Simulation summary

* monoclinic UHg3Se2Cl6 in C2/m: r²SCAN+rVV10 shifted to the HSE06 gap zero-frequency electronic refractive index 2.11, electronic part of the relative permittivity (εel) 4.44, refractive index at a wavelength of 589 nm 2.19, long-wavelength birefringence 0.295, birefringence Δn at 589 nm 0.342, direct optical absorption onset E_onset at 1 μm⁻¹ 3.00 eV
* CaEuH2Cl2 in P4mm: r²SCAN shifted to the HSE06 gap zero-frequency electronic refractive index 1.92, electronic part of the relative permittivity (εel) 3.68, refractive index at a wavelength of 589 nm 1.99, long-wavelength birefringence 0.038, birefringence Δn at 589 nm 0.061, direct optical absorption onset E_onset at 1 μm⁻¹ 2.64 eV